BaIrAl2In2 (Pmc21) by r2SCAN+SOC (remark: doubtful: it includes the strain energy of another functional's geometry) => ΔE_mix vs. Pmma BaIrIn4 and Pmma BaIrAl4 75.47 meV per atom